Calculated properties

formula; space group; system; theory; remark; substitution energy [eV]
Ti2NbMoSe8; P1, triclinic; Sb on the Se site (SbSe) (site 1 of 4), site fraction 1/32; HSE06+D3(BJ); doubtful: it includes the strain energy of another functional's geometry; 2.59
ScHf3Al8; P3m1; Si substituting for Al (site 3 of 4), 1 in 24; GGA-PBEsol; -; -0.10
wurtzite-stannite Cu2ZnSnS4; -; O on the S site (OS) (site 3 of 3), site fraction 1/16; r²SCAN; -; -0.49
Ba2MgAu3Zn4; P-4m2; Ag substituting for Mg, 1 in 4; r²SCAN; -; 0.00
Ni2As; Fm-3m, cubic; Ag on the Ni site (AgNi), site fraction 1/16; GGA-PBEsol; -; 1.40
Ca3RhZn3; P-1, triclinic; Cu on the Zn site (CuZn) (3-fold site), site fraction 1/12; HSE; -; 0.70
La2Ir4NiGe3; P-4m2; Au substituting for Ir (site 1 of 3), 1 in 12; GGA-PBEsol; -; 0.92
GaAl6P3As4; C2/m, monoclinic; Zn on the Al site (ZnAl) (next to 5 As and 1 P), site fraction 1/18; DFT-LDA; doubtful: it includes the strain energy of another functional's geometry; 0.74
Ga2Se2Te; I4_1md, tetragonal; Sb on the Te site (SbTe), site fraction 1/6; DFT-LDA; doubtful: it includes the strain energy of another functional's geometry; 1.28
TiNb2C2; C2/c, monoclinic; Ag on the Ti site (AgTi), site fraction 1/6; vdW-DF; doubtful: it includes the strain energy of another functional's geometry; 4.11
NbWS4; R3m, rhombohedral; As on the S site (AsS) (site 3 of 8), site fraction 1/24; PET-OMat-S (machine-learned potential); doubtful: it includes the strain energy of another functional's geometry; 2.00
Na2GeS3; P21/c; Te substituting for S (5-fold site), 1 in 12; MACE-MPA-0+D3(BJ) (machine-learned potential); -; 1.08
Ti2Pd9Al; P4/mmm, tetragonal; Si on the Al site (SiAl), site fraction 1/4; r2SCAN+SOC; doubtful: it includes the strain energy of another functional's geometry; 0.95
Mn; I-43m, cubic; substitutional Cu (CuMn) (site 1 of 4), site fraction 1/29; BEEF-vdW; doubtful: it includes the strain energy of another functional's geometry; -0.01
B-Nb2O5; C2/c, monoclinic; Ge on the Nb site (GeNb), site fraction 1/8; GGA-PBEsol; -; 6.05
Ga2AlAsSb2; Cm, monoclinic; Ge on the Al site (GeAl), site fraction 1/6; r2SCAN+D3(BJ)-ATM; doubtful; 1.33
Ba2In2O5; C2/c, monoclinic; Zn on the In site (ZnIn), site fraction 1/8; r²SCAN; -; 1.91
MgHfZn2; Fm-3m, cubic; In on the Zn site (InZn), site fraction 1/16; PET-OMAD-S (machine-learned potential); -; 0.48
WAl12; Im-3, cubic; Ir on the W site (IrW), site fraction 1/4; r2SCAN+SOC; doubtful; -1.88
CoAlSi; P21/m; Pd substituting for Co, 1 in 12; HSE; -; -0.23
K3PtH5; P4/mbm; Fe substituting for Pt, 1 in 4; DFT-LDA; doubtful: it includes the strain energy of another functional's geometry; 3.28
M-type GdTaO4; C2/c; Ir substituting for Ta, 1 in 4; PET-OMat-S (machine-learned potential); -; 9.03
Bi2Te3-type In2Te3; -; Sb on the Te site (SbTe) (6-fold site), site fraction 1/21; r2SCAN+D3(BJ); -; 0.98
MgNi4P2; P4_2/mnm, tetragonal; Al on the Mg site (AlMg), site fraction 1/4; SevenNet-0 (machine-learned potential); -; 0.87
Na2Ti6O13; C2/m; Cd substituting for Na, 1 in 4; SevenNet-l3i5 (machine-learned potential); -; 2.57
Sc2AsS; R-3m, rhombohedral; Mo on the Sc site (MoSc), site fraction 1/14; PET-MAD-S 1.6 (machine-learned potential); -; 3.81
RbCoCl3; P6_3/mmc, hexagonal; Bi on the Co site (BiCo), site fraction 1/6; MACE-MPA-0 (machine-learned potential); -; -0.38
Au5Ag4; I4/mmm, tetragonal; Ga on the Au site (GaAu) (next to 4 Ag and 8 Au), site fraction 1/15; PET-OMat-S (machine-learned potential); -; -0.24
YSc2Pd4Zn; R-3m, rhombohedral; Li on the Zn site (LiZn), site fraction 1/4; r²SCAN; -; 0.22
CaB2H8; P42/m; Mg substituting for Ca, 1 in 4; MACE-MPA-0 (machine-learned potential); -; 2.10
In7Sn3; P6_3mc, hexagonal; Pb on the In site (PbIn) (6-fold site), site fraction 1/28; PET-OMat-S (machine-learned potential); -; 0.10
NpH2; Fm-3m, cubic; La on the Np site (LaNp), site fraction 1/8; DFT-LDA; not the ground state; -1.81